Computed values

Formula  Space group  Case  Functional  Remark  Surface energy [J/m2]
As2 Ca1 Hg1 Sr1  Cmc2₁  (010) face, 17.0 Å slab  DFT-PBEsol  -  0.76
Ca1 Ir4 Si2  P4₂/mnm  (001) face, 7.6 Å slab  DFT-HSE06  doubtful: it includes the strain energy of another functional's geometry  2.41